Calculated properties

Q: What does PBEsol give for Hf0.5Zr0.5O2:Eu (Pca2₁, 12.5% cation-site substitution, 3.12% of O sites vacant for charge balance) (stress-free, Hf14Zr14Eu4O62 SQS supercell, one configuration) (remark: not checked against measurements)?
A: The bulk modulus (Voigt–Reuss–Hill average) is 198 GPa and the isotropic aggregate shear modulus, (GV + GR)/2 is 84 GPa.

Task: estimate the harmonic transition-state theory on RPBE//rev-vdW-DF2 result for the reaction Hf(CH3)(Cp)* → Hf(CH3)* + (Cp)* on Hf/N-terminated HfN(100) (remark: DFT didn't follow the whole path).
Answer: log10(k1/s⁻¹), forward step, T = 200 °C -7.2, log10(k1/s⁻¹), forward step, T = 300 °C -3.7, log10(k1/s⁻¹), forward step, T = 400 °C -1.3 and log10 kb (s⁻¹ per site, unit coverages) at 300 °C 7.9

Task: estimate the HSE06 result for a C dangling bond (backed by three Si, a C adatom over a second-layer C) with added SH near the interface of SiO2 on the polar faces of 4H-SiC (depth 0.4 Å from interface 1 into amorphous SiO2, 4H-SiC Si face (0001)) (remark: one site in one model; the site was built around H, so may be tight; a lower structure may be missing; the passivant also bonds to other atoms; the defect moves or rebonds away from this site; not checked against measurements).
Answer: binding energy of SH at the defect relative to a free SH radical (positive if bound), same charge +1 before and after 1.86 eV, binding energy (positive if bound) relative to a free SH radical (Fermi level at the VBM of 4H-SiC) 2.67 eV and binding energy (positive if bound) relative to a free SH radical (Fermi level at mid-gap of 4H-SiC) 1.86 eV

Q: What does PBEsol give for Sn (I41/amd) (white-tin-type structure, in shear on (010) along [100], other stresses relaxed)?
A: The shear stress (true) at 1.4% applied shear strain is 0.35 GPa, the shear stress (true) at 3.5% applied shear strain is 0.84 GPa, the shear stress (true) at 5.2% applied shear strain is 1.22 GPa, the shear stress (true) at 7% applied shear strain is 1.55 GPa and the shear stress (true) at 7.4% applied shear strain is 1.61 GPa.

Task: estimate the ωB97M-V//ωB97X-D3(BJ) result for the gas-phase reaction W(OH)F5 + H2O → W(OH)2F4 + HF (remark: this method missed its lab check on activation energies).
Answer: enthalpy of activation at 298 K (singlet pathway, from separated reactants) 58.9 kJ/mol

Q: What does HSE06 on r2SCAN+rVV10 geometries give for layered hexagonal AlN (flatness imposed) with an P content of 4.17% on the anion sublattice (fully relaxed Al48P2N46 supercell) (remark: not checked against measurements)?
A: The E − Ewz is 291.1 meV per formula unit.

Task: estimate the DD-PBE0 on HSE06 geometries result for W on Si's site in diamond cubic Si (Fd-3m) (charge -1, spin 1/2, about D2d symmetry, nucleus: Si with 4 Si at 2.36 Å, 6.66 Å from the atom with the most spin, mean of 8 alike).
Answer: N↑ − N↓ in the atom's Voronoi cell 0.000 electrons

Task: estimate the HISS result for N on C's site next to a vacancy of Si in 4H-SiC (P63mc) (on the hexagonal site of C and the quasi-cubic site of Si, net spin 1 μB at charge -2 and 0 μB at charge -3) (remark: this method missed its lab check).
Answer: (−2/−3) triple acceptor level above the valence band 3.07 eV and (−2/−3) triple acceptor level below the conduction band 0.61 eV